Simulation summary

When C at the N position in GaBNP (P6̄m2, no. 187) (1/9 substitution) is calculated with HSE06@PBE, the calculated widest DOS gap near the Fermi level EF is 0.651 eV, the calculated HOMO-LUMO energy gap ΔEHL is 0.651 eV, the net μ_spin per cell is 1 Bohr magnetons and the maximum atom-resolved spin moment is 0.217 Bohr magnetons.

We ran LDA on Bi₂TiWO₈ (C2, no. 5) and found that its calculated widest DOS gap near the Fermi level EF is 2.162 eV and its calculated HOMO-LUMO energy gap ΔEHL is 2.162 eV.

We ran optB86b-vdW on ordered ZrSnS₃.₅Se₀.₅ (Cm, no. 8) and found that its calculated widest DOS gap near the Fermi level EF is 0.359 eV and its calculated HOMO-LUMO energy gap ΔEHL is 0.359 eV.

When ordered Ge₀.₇₅Si₀.₂₅ (C2/m, no. 12) is calculated with mBJ, the calculated widest DOS gap near the Fermi level EF is 0.972 eV and the calculated HOMO-LUMO energy gap ΔEHL is 0.972 eV.